{"compound": "4H-SiC", "space_group": "P63mc", "system": "interstitial O", "method": "HSE06", "total magnetization for charge state q = +1 [μB]": 1, "total magnetization for charge state q = 0 [μB]": 0, "total magnetization for charge state q = -2 [μB]": 0}